Calculated properties

[revTPSS] NiZnAs [F-43m, No. 216], hydrogen interstitial (remark: in a cell of 12 atoms): binding energy of one added H atom = -0.92 eV, volume that one added H atom takes up = 3.2 Å³
[r2SCAN] Ni6PtGa [Fm-3m, No. 225], hydrogen interstitial (remark: in a cell of 8 atoms): binding energy of one added H atom = 0.03 eV, volume that one added H atom takes up = 1.6 Å³
[r²SCAN+rVV10] zinc-blende GaAs [F-43m, No. 216], hydrogen interstitial: binding energy of one added H atom = -1.77 eV, volume that one added H atom takes up = 14.0 Å³, change of the cell's net moment with one H atom added = 0.98 μB
[r2SCAN] Li3Ti8N12 [Cmmm, No. 65], hydrogen interstitial: binding energy of one added H atom = 1.62 eV, volume that one added H atom takes up = 2.0 Å³, change of the cell's net moment with one H atom added = 0.00 μB
[r2SCAN] Ni6PtGe [P4/mmm], interstitial H (remark: in a cell of 16 atoms): binding energy of one added H atom = 0.00 eV, volume that one added H atom takes up = 1.7 Å³
[r2SCAN] LaMgIn [P-62m], interstitial H: binding energy of one added H atom = 0.24 eV, volume that one added H atom takes up = 0.9 Å³, change of the cell's net moment with one H atom added = 0.00 μB
[r2SCAN] Be2WMoN4 [Pmn21], interstitial H (remark: may include the filling of a band): binding energy of one added H atom = -2.48 eV
[r2SCAN] CaPd9Hg2 [Fmmm], interstitial H: binding energy of one added H atom = 0.39 eV, volume that one added H atom takes up = 3.7 Å³, change of the cell's net moment with one H atom added = 0.00 μB
[r2SCAN] BeGaAlO4 [Imma, No. 74], hydrogen interstitial: binding energy of one added H atom = -3.44 eV, volume that one added H atom takes up = 3.5 Å³, change of the cell's net moment with one H atom added = 1 μB
[r2SCAN] HfRuIrIn [F-43m, No. 216], hydrogen interstitial: binding energy of one added H atom = -0.78 eV, volume that one added H atom takes up = 3.8 Å³, change of the cell's net moment with one H atom added = 0.00 μB
[r2SCAN] Os3IrAlSi3 [R-3m], interstitial H: binding energy of one added H atom = -1.93 eV, volume that one added H atom takes up = 4.8 Å³, change of the cell's net moment with one H atom added = 0.00 μB
[r2SCAN] TaBO4 [I41/amd, No. 141], hydrogen interstitial (remark: may include the filling of a band): binding energy of one added H atom = -2.29 eV
[r2SCAN] NiCu7 [Fm-3m, No. 225], hydrogen interstitial: binding energy of one added H atom = -0.24 eV, volume that one added H atom takes up = 2.8 Å³, change of the cell's net moment with one H atom added = 0.00 μB
[r2SCAN] Zr3Os3GeP2 [P-62m, No. 189], hydrogen interstitial: binding energy of one added H atom = -0.61 eV, volume that one added H atom takes up = 3.0 Å³, change of the cell's net moment with one H atom added = 0.00 μB
[r2SCAN] Lu4Co7Ga [R-3m], interstitial H: binding energy of one added H atom = 0.18 eV, volume that one added H atom takes up = -0.5 Å³, change of the cell's net moment with one H atom added = -1.55 μB
[r2SCAN] InAl3O6 [R3], interstitial H (remark: may include the filling of a band): binding energy of one added H atom = -3.13 eV